Formula  Space group  System  Functional  Remark  Result
gaseous WO2(OEt)2⁻  -  doublet, anion of: diethoxodioxotungsten  ωB97X-D3(BJ)  -  lowest Hirshfeld spin population on one ethoxo ligand 0.08; highest Hirshfeld spin population on one ethoxo ligand 0.09
Sm-doped polar orthorhombic Hf0.5Zr0.5O2 (Pca2₁) with Sm on 6.25% of cation sites and charge-compensating vacancies on 1.56% of O sites  -  zero external stress, one special quasi-random Hf15Zr15Sm2O63 cell, domain-wall-free switching with interchange of the spacer and polar layers  r2SCAN+rVV10  this method missed its lab check; real films switch at far lower fields  theoretical intrinsic coercivity from the steepest slope of the polarization-reversal path, forward 10.7 MV/cm; E_c,int from the path's maximum slope, backward direction 7.4 MV/cm
dissociative (e,2e) reaction of gas-phase SiClBr leading to neutral SiCl and the Br⁺ ion  -  -  ωB97M-V//ωB97X-D3(BJ)  not checked against measurements  thermodynamic threshold energy at 0 K 15.46 eV
amorphous SiO2 with 4.1 OH/nm²  -  reaction O-[C2H6ClSi]* + Hf(NMe2)4 → O-Hf(NMe2)3* + [C2H6ClSi]NMe2 (Hf(NMe2)4 = tetrakis(dimethylamido)hafnium) at a full inhibitor layer of dichlorodimethylsilane (bound by SiMe2Cl2 + H* → SiC2H6Cl* + HCl; 2.8 per nm²), lateral cell area 1.45 nm², under 10 Pa of gas  transition-state theory on r2SCAN+rVV10  not checked against measurements; an unconfirmed saddle; one patch of a glass that a learned potential made; the slab has a lower form; with estimated vibrations  log10 of the net rate per site in s⁻¹ at 150 °C, ignoring competing reactions -29.7; log10 of the net rate per site in s⁻¹ at 250 °C, ignoring competing reactions -25.1; log10 of the net rate per site in s⁻¹ at 350 °C, ignoring competing reactions -21.9
bare tungsten(110)  -  reaction MoCl5 → MoCl4* + Cl* at a full inhibitor layer of methanesulfonic acid (bound by MeSO3H → CH3SO3* + ½ H2; 6.1 per nm²), less one molecule per cell,, 1.48 nm² surface unit cell  rev-vdW-DF2//r2SCAN+rVV10  not checked against measurements; the inhibitors move aside, over an unknown barrier  final-state energy with products adsorbed, relative to reactants at infinite separation -1.50 eV
coordination of the HO2⁻ anion to [Co(H2O2)(O2)(H2O)4]⁺ in water to yield neutral [Co(HO2)(H2O2)(O2)(H2O)3] and release one H2O  -  ligand, in any protonation state: peroxide  LC-ωPBE-D3(BJ)/SMD//B3LYP-D4 with no outer waters  the same calculation in ωB97M-V/SMD missed its lab check; the method's mean absolute error on like measurements is 8.8 log units; a ligand is largely a radical, so the oxidation state is only formal  log10 of the association constant at 25 °C 10.5
CuCl2(001)  -  reaction Cu(N2H4)* + 2 Cl* → Cu vacancy + CuCl2(N2H4)(g) at a top Cu atom (originally bonded to 4 Cl), 1.67 nm² cell  RPBE//r2SCAN+rVV10  not checked against measurements; a lower magnetic state may exist; a state may be metastable; its electronic state is in doubt  E_des(etch product) 0.29 eV
bare Cu(111)  -  reaction [C3H6Cl2Si]H* + RuO4 → [C3H6Cl2Si]ORuO2(OH)* at a full inhibitor layer of trichloro(propyl)silane (bound by Si(nPr)Cl3 → SiC3H7Cl2* + Cl*; 2.0 per nm²), 1.48 nm² cell  optB88-vdW//r2SCAN+rVV10  not checked against measurements; an unconfirmed saddle  saddle-point energy relative to the isolated reactants 0.49 eV; activation energy E_a referenced to the adsorbed state 1.18 eV
Al3Sc  Pm-3m  N(i) center, most favorable position, N surrounded by 4 Al and 2 Sc atoms  r2SCAN  -  Bader charge on N -2.63 e; Bader atomic volume of nitrogen 15.0 Å³
gas-phase ion-pair formation e⁻ + BHEt2 → BHEt⁺ + C2H5⁻ + e⁻  -  -  PBE0-D3(BJ)//ωB97X-D3(BJ)  not checked against measurements  thermodynamic threshold energy at 0 K 11.47 eV
the gas-phase reaction Sc(N(CH3)2)3 → ScH(N(CH3)2)2 + CH3NCH2  -  -  transition-state theory on ωB97M(2)//PBE0-D3(BJ) with Lindemann falloff  the same calculation in ωB97M-V missed its lab check on main-group rates; the saddle lies below the separated products  log k upper limit (base 10, k in s⁻¹) at 300 °C and 100 Pa N2 1.5
gaseous SnCl2  -  name: tin dichloride  ωB97X-D3(BJ)  -  zero-point energy 0.053 eV
second intermediate in the aqueous cleavage of the Si-O bond of SiF2-O in the ring SiF2O(SiH2O)3 (a cluster model of SiO2) by HF with H3O⁺  -  3 further explicit waters, etchant at 1 mol/L, its parts already together, associative path; at this point: adduct  ωB97M-V/SMD//B3LYP-D4  -  Wiberg bond order between the central Si and the leaving O 0.72; intrinsic atomic orbital partial charge on the central silicon atom 2.03 e; IAO charge on the leaving O -1.02 e
(110) face of bare molybdenum  -  ordered monolayer of the carboxylic acid C13H26O2 (R-COOH → RCOO* + ½ H2, R = dodecyl), 1-molecule cell, 4.77 molecules/nm²  rev-vdW-DF2  not checked against measurements; a carboxylate has bent over, and binds through its carbon too  energy of reaction per attached molecule starting from the unfunctionalised substrate and the gas (negative if downhill) -3.24 eV; ΔE_rxn per unit area (vs uncoated surface + gas, negative if exothermic) -15.5 eV/nm²
Ca-doped monoclinic Hf0.5Zr0.5O2 (P21/c) with Ca on 3.12% of cation sites and charge-compensating vacancies on 1.56% of O sites  -  in-plane cell vectors of the polar phase's (111) plane scaled by +1% biaxial strain, own orientation of lowest energy, one special quasi-random Zr16Hf15CaO63 cell  r2SCAN+rVV10  -  mean Bader charge on Ca atoms 1.57 e; mean Bader charge on Hf atoms 2.71 e; mean Bader charge on Zr atoms 2.67 e; mean Bader charge on O atoms -1.35 e
tetragonal (P42/nmc) ZrO2 with Y on 12.5% of the cation sites and Mo on 6.25% of the cation sites  -  stress-free, one quasi-random Zr26Y4Mo2O64 cell  HSE06  not checked against measurements; the tetragonal cell is distorted, and is tetragonal only on average  pseudocubic lattice parameter, shortest axis 5.108 angstrom; middle pseudocubic lattice parameter 5.125 angstrom; largest pseudocubic lattice parameter 5.224 angstrom
the gas-phase reaction ZrF4(OMe2) → ZrF4 + Me2O  -  -  ωB97M(2)//PBE0-D3(BJ)  not checked against measurements  bond dissociation enthalpy (BDE) at 298 K 84.4 kJ/mol
clean (0001) surface of ruthenium  -  W atom (bonded to 6 F, and to Ru of the surface) of intact adsorbed WF6, surface coverage 0.99 nm⁻²  PBEsol ΔSCF on r2SCAN+rVV10 geometries  its lab check passed, but had no case like this; its calibration, in a metal, may not carry over; less sure for a transition metal in a compound  W 4f7/2 core-level binding energy relative to E_F (calibrated against one experimental peak) 33.87 eV
crystalline Nb4F20  -  molecular crystal, space group C2/m, Z = 1 in the primitive cell  r2SCAN-D4//rev-vdW-DF2  the same calculation in rev-vdW-DF2 missed its lab check on differences between like compounds; melting and decomposition are ignored  log10 of the -25 °C saturation vapor pressure in Pa -4.6; log10 of the 25 °C saturation vapor pressure in Pa -0.8; log10 of the 75 °C saturation vapor pressure in Pa 2.1; temperature at which the vapour pressure of the solid reaches 1 Torr 349 K
β-Si3N4(0001) with NH2 and NH coverages of 6.0 and 6.0 nm⁻²  -  band of the C-H stretch of CH3 bonded to N (the 3rd highest in wavenumber of 4 such; one mode per cell) at the reacting site after the step N-H* + Hf(NEtMe)4 → N-Hf(NEtMe)3* + HNEtMe, 1.5 nm² supercell  PBEsol  such values missed their lab check in r2SCAN+rVV10; the product may have lower forms  vibrational frequency in the harmonic approximation 2910 1/cm
PbS  Fm-3m  cleavage along the (110) plane, separated between two adjacent mixed Pb–S layers, originally 2.11 Å apart  r2SCAN  -  unrelaxed separation energy at an opening displacement of 1.05 Å 0.632 J/m^2; unrelaxed separation energy at an opening displacement of 1.4 Å 0.829 J/m^2; unrelaxed separation energy at an opening displacement of 1.9 Å 1.018 J/m^2; unrelaxed separation energy at an opening displacement of 2.6 Å 1.158 J/m^2; unrelaxed separation energy at an opening displacement of 3.6 Å 1.231 J/m^2; energy per unit area to pull the two halves far apart without relaxation 1.263 J/m^2
Ge  Fd-3m  Ge-site Hf impurity at the 30-degree Shockley partial dislocation, Burgers vector 1/6⟨112⟩, line along ⟨110⟩, glide plane (111), core structure: glide set, with its core atoms paired along the line, one defect per 16.1 Å of line  dielectric-dependent r2SCAN hybrid on r2SCAN geometries  the same calculation in r2SCAN missed its lab check in Si; an electronic state is unsure  binding energy to the dislocation in charge state 0 (positive = attractive) 1.02 eV
underdense amorphous InGaZnO4 of density 4.75 g/cm³  -  In atom (bonded to 5 O at 2.00 to 2.43 Å), defect-free, melt-quenched sample 6  r2SCAN with semicore states  such values missed their lab check, which had only other elements; a learned potential made the glass  ¹¹⁵In quadrupolar coupling constant C_Q -366 MHz
amorphous HfO2 with 6.7 OH/nm²  -  tricarbonyl(trimethylenemethane)ruthenium adsorbed on a full inhibitor layer of acetylacetone (enol) (bound by Hacac + OH* → C5H7O2* + H2O; 3.3 per nm²), less one molecule per cell,, lateral cell area 1.19 nm², under 10 Pa of gas  transition-state theory on HSE06-D3(BJ)//r2SCAN+rVV10  not checked against measurements; one patch of a glass that a learned potential made; with estimated vibrations  log10(equilibrium coverage) of the molecularly adsorbed species at 250 °C, as a fraction of sites and with reactions neglected -9.1
zircon-type HfSiO4  -  Si(Hf) center, q = 0  r2SCAN  such values missed their lab check, which had only other elements  initial-state Hf 4f core-level shift ΔE_B with respect to the perfect crystal for the atom at 3.3 Å from the defect centre 0.12 eV; initial-state Hf 4f core-level shift ΔE_B with respect to the perfect crystal for the atom at 3.6 Å from the defect centre -0.01 eV
reaction GeHBr(g) + e⁻ → GeBr⁺(g) + H⁻(g) + e⁻  -  -  PBE0-D3(BJ)//ωB97X-D3(BJ)  not checked against measurements  thermodynamic threshold energy at 0 K 9.42 eV
parallel bilayer of SnSe2 on ZrSe2 in AbC CaB stacking  -  sites labeled bottom to top, uppercase for anions and lowercase for cations, strained to the same lattice parameter  HSE06-D3(BJ) on r2SCAN+rVV10 geometries  not checked against measurements  dipole potential step (upper vacuum relative to lower vacuum) 84.0 mV
the reaction Rh(acac)(cod)* → Rh(cod)* + acac* on Rh(111) precovered with 1.3 acac per nm²  -  1.57 nm² cell, acac: acetylacetonate, cod: 1,5-cyclooctadiene  harmonic transition-state theory on r2SCAN+rVV10//rev-vdW-DF2  the same calculation in rev-vdW-DF2 missed its lab check on clean surfaces' barriers; the slab's lower magnetic state isn't used; may be too fast, as any rise to the separated fragments isn't counted  log₁₀ of the forward rate constant k_f (s⁻¹) at 200 °C 7.9; log₁₀ of the forward rate constant k_f (s⁻¹) at 300 °C 8.9; log₁₀ of the forward rate constant k_f (s⁻¹) at 400 °C 9.6; decadic logarithm of the reactive sticking coefficient at 300 °C in the absence of blocking by the layer 0.0
gas-phase formation of PtClI(CO)2 and AlClI2 from PtCl2(CO)2 and AlI3 via ligand exchange  -  -  PW6B95-D3(BJ)//ωB97X-D3(BJ)  not checked against measurements  enthalpy change of the reaction at 298 K -47.5 kJ/mol
wet-chemical oxidation of the Si-H bond in a Si(SiH3)3-H cluster representing silicon by aqueous ClO⁻  -  explicit solvation by 3 extra waters, 1 molar etchant, oxidation in more than one elementary step  ωB97M-V/C-PCM//B3LYP-D4  this method missed its lab check  activation free energy at 25 °C (largest rise from the reactants or any earlier minimum) 96.7 kJ/mol; log10(k_Eyring/s⁻¹) per bond at 25 °C with 1 mol/L etchant -4.1
SiMe3(NMe2) adsorbed on hydroxylated monoclinic ZrO2(-111), with 4.5 bridging OH per nm²  -  molecularly adsorbed at 0.75 per nm²  r2SCAN+rVV10  a bond of the surface opens  net charge of the adsorbed species by Bader partitioning 0.04 e; VL shift upon adsorption -0.33 eV
bare RuAl(110) surface  -  surface Ru atom (bonded to 6 Al and 4 Ru, and to Sn of the adsorbate; level with the adsorbate-free surface's top heavy atom) beside intact adsorbed SnCl4, surface coverage 1.00 nm⁻²  r2SCAN+rVV10  partly dissociated, with a bond stretched by over 18%; at best metastable, as a reacted form is lower  smallest bonded Ru–Al distance 2.55 angstrom; longest Ru–Al bond length 2.58 angstrom; Ru-Ru bond length (min) 2.92 angstrom; longest Ru–Ru bond 3.01 angstrom; Ru–Sn bond length to the adsorbate 2.54 angstrom